Simulation summary

According to DFT (PBEsol), K2CdTiO4 (space group I-4, tetragonal) (strained +1.12% in shear between [001] and [110]) has a CBM effective mass of 0.67 m0.
At the HSE06+D3(BJ) level, C4H10N2S4 (space group P2_1/c, monoclinic) shows a CBM effective mass of 1.26 m0.
According to hybrid DFT (HSE06), AsGaO2S (space group P4mm) has a CBM effective mass of 0.26 m0.
At the hybrid DFT (HSE06) level, CsAuSe2 (space group P4/mbm) (at 2 GPa) shows a CBM effective mass of 0.50 m0.
At the DFT (PBEsol) level, Na2SiMoN4 (space group I-4, tetragonal) shows a CBM effective mass of 1.51 m0.
According to DFT-LDA, Na2InBiI6 (space group R3, rhombohedral) (+0.5% biaxial strain parallel to (0001)) (remark: doubtful) has a CBM effective mass of 0.61 m0.
According to hybrid DFT (HSE06), Cs2Hg2Br2I3Cl (space group Pm, monoclinic) (-0.8% axial strain in the [001] direction) (remark: doubtful: it relaxed to a cell whose proportions differ from the given one's by over 8%) has a CBM effective mass of 0.53 m0.
At the HSE06+D3(BJ) level, α-N (space group Pa-3) (-1.2% uniaxial strain along [110]) shows a CBM effective mass of 1.52 m0.
According to DFT (r2SCAN), GaBN2 (space group P-4m2, tetragonal) (+2% axial strain in the [110] direction) (remark: doubtful: the result may have an error that comes from the set-up or the analysis) has a CBM effective mass of 0.46 m0.
According to DFT-LDA, rhombohedral potassium niobium oxide (space group R3m, rhombohedral) (-4.5% (11-20) biaxial strain, out-of-plane dimension fixed) has a CBM effective mass of 0.38 m0.
At the optB88-vdW level, Na4SrTe2F2 (space group P4/mmm, tetragonal) shows a CBM effective mass of 0.37 m0.
According to PBEsol+SOC, LaSH (space group P-6m2) has a CBM effective mass of 0.37 m0.
According to DFT (r2SCAN), Mg3Al2P4 (space group C2/c, monoclinic) (at 6 GPa) has a CBM effective mass of 0.39 m0.
At the vdW-DF2 level, Cs3Au2I (space group P4/mmm, tetragonal) shows a CBM effective mass of 0.40 m0.
According to DFT (PBEsol), Li8SnGeO8 (space group Amm2, orthorhombic) (strained +4.5% in shear between [010] and [001]) has a CBM effective mass of 0.58 m0.
At the DFT (PBEsol) level, ordered Zn0.5Cd0.5S2 (space group P2_1/c, monoclinic) (remark: doubtful) shows a CBM effective mass of 0.51 m0.
At the HSE06+D3(BJ) level, niobium pentaiodide (space group P-1, triclinic) (at 4 GPa) (remark: doubtful) shows a CBM effective mass of 1.32 m0.
At the DFT (PBEsol) level, K2Sn4SeS7 (space group P1, triclinic) (+3% (010) biaxial strain, out-of-plane dimension fixed) shows a CBM effective mass of 0.74 m0.
According to vdW-DF-cx, ordered AlP0.5As0.5 (space group Pmn2_1, orthorhombic) has a CBM effective mass of 0.32 m0.
At the SOGGA11 level, MgHg2S2Se (space group Cmc2_1, orthorhombic) shows a CBM effective mass of 0.18 m0.
At the SCAN level, Cu3TaS3Te (space group R3m) (+2% uniaxial strain along [1-100]) (remark: doubtful) shows a CBM effective mass of 1.11 m0.
At the rVV10 level, C2I4O2Pt2 (space group C2/c, monoclinic) (remark: doubtful) shows a CBM effective mass of 1.39 m0.
At the HLE16 level, delafossite silver aluminum oxide (space group R-3m, rhombohedral) (+1.5% [11-20] uniaxial strain, lateral dimensions fixed) shows a CBM effective mass of 0.48 m0.
According to DFT (r2SCAN), Cs3TaSe4 (space group I-42m, tetragonal) (at 1.5 GPa) has a CBM effective mass of 0.87 m0.
At the DFT (PBEsol) level, TiGe2SiO8 (space group Cmmm) shows a CBM effective mass of 1.25 m0.
At the hybrid DFT (HSE06) level, SrGaSiH (space group P3m1) shows a CBM effective mass of 0.27 m0.
At the vdW-DF-C09 level, RbTaCl6 (space group C2/m, monoclinic) (remark: doubtful) shows a CBM effective mass of 1.42 m0.
According to rVV10, carbon diselenide (space group P4_2/mnm, tetragonal) (remark: doubtful) has a CBM effective mass of 0.82 m0.
At the rVV10 level, C4H5N3O5 (space group P-1, triclinic) (-3.6% (001) biaxial strain, out-of-plane dimension fixed) (remark: doubtful) shows a CBM effective mass of 7.83 m0.
At the DFT (PBEsol) level, BaCu2Se2 (space group Pnma) (+3% biaxial strain in the (001) plane) shows a CBM effective mass of 0.12 m0.
At the r2SCAN+rVV10 level, lead(II,IV) oxide (space group Pbam, orthorhombic) shows a CBM effective mass of 0.54 m0.
At the DFT-LDA level, B3 beryllium telluride shows a CBM effective mass of 0.34 m0.